Computed values

Q: What does r2SCAN+rVV10 give for tetragonal (P42/nmc) HfO2 with Y on 12.5% of the cation sites and W on 6.25% of the cation sites (stress-free, one quasi-random Hf26Y4W2O64 cell) (remark: the tetragonal cell is distorted, and is tetragonal only on average)?
A: The average Born effective charge of Y is 3.99 e, the average Born effective charge of Hf is 5.29 e, the average Born effective charge of W is 6.53 e and the average Born effective charge of O is -2.60 e.